Q: What does r2SCAN+rVV10 give for the ligand transfer F* + SiBr4 → Br* + SiFBr3, which hands Br to a top Hf atom (originally bonded to 5 F and 1 O) on amorphous HfO2 with 6.7 F/nm² (A = 1.19 nm² per surface cell) (remark: one patch of a glass that a learned potential made; the surface is metastable, as it has a lower form)?
A: The length of the new Br-Hf bond in the product is 2.51 Å.